Calculated properties

We ran HSE06 on r²SCAN geometries on an O atom (bonded to 1 In and 2 Ga; 3.81 Å from the defect) at an O vacancy (charge +2; the missing O was bonded to 2 Ga and 1 Zn; nearest metals Zn at 2.1 Å, Ga at 2.3 Å, Ga at 2.9 Å, Ga at 3.0 Å and Zn at 3.7 Å) in amorphous indium gallium zinc oxide with an atomic ratio of In:Ga:Zn = 1:2:1 (remark: such values missed their lab check; a learned potential made the glass) and found that its ¹⁷O quadrupole coupling constant (C_Q) is 6.08 MHz. We ran r²SCAN with semicore states on an O atom (bonded to 3 Ga at 1.85 to 1.91 Å) (the higher in coupling of 2 such) in amorphous Ga₂O₃ (a-Ga₂O₃) (undefected host, quenched structure no. 6) (remark: such values missed their lab check; a learned potential made the glass) and found that its ¹⁷O quadrupole coupling constant (C_Q) is 6.63 MHz. We ran ωB97X-D3(BJ) on the pre-reactive complex for the protonolysis reaction Ga(CH₃)₃ + CH₃CH₂OH → Ga(CH₃CH₂O)(CH₃)₂ + CH₄ in the gas phase (singlet state) and found that its Ga-C internuclear distance for the bond broken in going from reactants to products is 1.99 angstrom, its Mayer bond order of the Ga–C bond broken in the reaction is 1.00, its H-O internuclear distance for the bond broken in going from reactants to products is 0.97 angstrom, its Mayer bond order of the H–O bond broken in the reaction is 0.94, its gallium–oxygen distance for the bond that the reaction forms is 2.21 angstrom and its MBO(Ga–O) for the bond formed during the reaction is 0.26. When cobalt substituting for Sc at the Σ11 (113)[1-10] symmetric tilt grain boundary in L1₂ Al₃Sc (0.9 at/nm² of solute) is calculated with r²SCAN + Landauer transport (remark: this method missed its lab check on pure metals' clean boundaries; the functionals differ widely on the added resistance; what a magnetic solute adds depends strongly on the functional; the functionals differ on the solute's moment; may not be converged), the additional specific resistance due to the solute is -0.14 fΩ m², the area-specific resistance is 1.60 fΩ m², the mean electron reflectance is 47.8 % and the G/A (Landauer) is 0.2985 ×10¹⁵ S/m².